Calculated properties

Ca₂CeHfP₄ [No. 10] by r2SCAN shifted to the HSE06 gap -> zero-frequency electronic refractive index 4.02, electronic dielectric constant 16.2, n(589 nm) 3.27, static electronic birefringence 0.561, birefringence (λ = 589 nm) 0.306, direct optical absorption onset E_onset at 1 μm⁻¹ 0.81 eV
K₂TlUBr₆ [No. 12] by r2SCAN+U shifted to the HSE06 gap -> zero-frequency electronic refractive index 1.78, electronic dielectric constant 3.17, n(589 nm) 1.84, static electronic birefringence 0.021, birefringence (λ = 589 nm) 0.028, V-number 15